Computed values

According to LAK on r2SCAN geometries, a Ga atom (bonded to 4 O; 2.95 Å from the defect) at interstitial H (charge -1; as a hydroxyl; nearest metals Zn at 2.5 Å, In at 2.7 Å, Ga at 2.9 Å, In at 3.0 Å and In at 3.0 Å) in amorphous InGaZnO4 (cooled at 270 K/ps) (remark: such values missed their lab check; a learned potential made the glass; it may ionize in a larger cell; metals trap two of the electrons, and in HSE06 such forms are almost never as stable as charge +1) has a ⁷¹Ga quadrupolar coupling constant C_Q of 18.4 MHz.